## La1 Mg1 Mn1 Si2 [No. 119]
r2SCAN results
logarithmic derivative of the magnetic moment with respect to volume: 0.52
inverse volume compressibility: 78.6 GPa

## Co9 Si4 Y1 [No. 140]
r2SCAN results
logarithmic derivative of the magnetic moment with respect to volume: 0.86
inverse volume compressibility: 199 GPa

## Al1 Ga1 Sr4 [No. 123]
r2SCAN results
logarithmic derivative of the magnetic moment with respect to volume: 0.18

## Co1 Mg6 Ni1 O8 [No. 123]
r²SCAN+U results
logarithmic derivative of the magnetic moment with respect to volume: 0.08
inverse volume compressibility: 175 GPa

## Ta1 Ti2 Zn1 [No. 123]
r2SCAN results
logarithmic derivative of the magnetic moment with respect to volume: 1.94
inverse volume compressibility: 120 GPa

## Ti4WCo3 [P4/mmm]
r2SCAN results
logarithmic derivative of the magnetic moment with respect to volume: 2.03
inverse volume compressibility: 168 GPa

## Ba2 S6 Ti1 V1 [No. 12]
r2SCAN results
logarithmic derivative of the magnetic moment with respect to volume: -0.03
inverse volume compressibility: 51.8 GPa

## Co1 In1 Ir1 Zr1 [No. 216]
r2SCAN results
logarithmic derivative of the magnetic moment with respect to volume: 0.94
inverse volume compressibility: 173 GPa

## Ag1 Co5 S8 [No. 216]
r2SCAN results
logarithmic derivative of the magnetic moment with respect to volume: 1.47
inverse volume compressibility: 110 GPa

## Ir3 Rh1 Sb4 Sr2 [No. 115]
r2SCAN results
logarithmic derivative of the magnetic moment with respect to volume: 4.41
inverse volume compressibility: 114 GPa

## Ni1 Ru1 V2 [No. 123]
r2SCAN results
logarithmic derivative of the magnetic moment with respect to volume: 9.70
inverse volume compressibility: 215 GPa

## Al3 Co1 Ni1 Pd1 Zr3 [No. 174]
r2SCAN results
logarithmic derivative of the magnetic moment with respect to volume: 5.26
inverse volume compressibility: 145 GPa

## Ir1 Mn1 Rh2 [No. 123]
r2SCAN results
logarithmic derivative of the magnetic moment with respect to volume: 0.84
inverse volume compressibility: 245 GPa

## Mn3 Ni1 Ta2 [No. 166]
r2SCAN results
logarithmic derivative of the magnetic moment with respect to volume: 1.89
inverse volume compressibility: 144 GPa

## Mg15Co [P-6m2]
r2SCAN results
logarithmic derivative of the magnetic moment with respect to volume: 0.30
inverse volume compressibility: 41.5 GPa

## C1 Ge1 Ti1 V1 [No. 187]
r2SCAN results
logarithmic derivative of the magnetic moment with respect to volume: 5.20
inverse volume compressibility: 175 GPa